First-principles data

* rhombohedral iron carbide (space group R-3c): DFT (PBE) calculated Eg 0.00 eV [experiment: Fe3C (Pnma): band gap = 0 eV (a metal, no gap)]
* MgZnO2 (space group I41/amd), (001) surface, 8.6 Å film: DFT (PBE) EA 3.30 eV
* Al4PAs3 (space group Pmm2): r2SCAN meta-GGA lattice parameter a 3.977 Å, unit-cell parameter b 7.959 Å, cell parameter along the c axis 5.620 Å
* CdZn3S2Se2 (space group P3m1), neutral Zn vacancy (next to 4 Se), 32-atom cell, from the pure elements: DFT-LDA (remark: doubtful: it includes the strain energy of another functional's geometry) E_f 3.56 eV
* monoclinic CdZn6O7 (space group C2/m), substitutional N impurity at the O site (site 1 of 4), 7.14% N doping: DFT (PBE) calculated maximum gap around the Fermi energy 0.241 eV, calculated E_LUMO − E_HOMO 0.000 eV
* orthorhombic VW2Si6(001) (space group Fmmm), slab thickness = 13.6 Å: DFT (PBE) work function φ 4.30 eV
* tetragonal CuIr (space group P4/mmm): DFT (PBEsol) electronic density of states near the Fermi level (within about 0.4 eV) 1.330 states/eV per atom, Drude ħω_p (rms average over x, y and z) 7.522 eV, Drude ħω_p (ab-plane component) 8.116 eV, Drude plasma energy ħω_p along the c axis 6.163 eV, mean ρ0 × λ over crystal directions 4.381 10⁻¹⁶ Ω m², ρλ perpendicular to the c-axis 4.003 10⁻¹⁶ Ω m²
* Ga4AlAs2PSb2 (space group Cm): DFT (PBE) mean atomic volume 25.4 Å³/atom
* rhombohedral MgInAlO4(11-20) (space group R3m), slab thickness = 6.6 Å: DFT (PBEsol) EA 4.00 eV
* trigonal ordered Mg0.5Cd0.5S (space group P3m1), substitutional As impurity at the S site (next to 3 Cd and 1 Mg), substitution level 1/18: SCAN total spin magnetic moment of the cell 1 μ_B, largest atomic spin magnetic moment 0.287 μ_B
* chalcopyrite CuGaSe2 (space group I-42d), (110) surface, 3.9 Å film: DFT (PBEsol) calculated Eg 1.92 eV [experiment: bulk CuGaSe2 (chalcopyrite, I-42d): band gap = 1.7 eV (direct)]
* hexagonal La2Ni2I(11-20) (space group P-6m2), slab thickness = 8.1 Å: DFT (PBEsol) surface energy per unit area 1.02 J m⁻²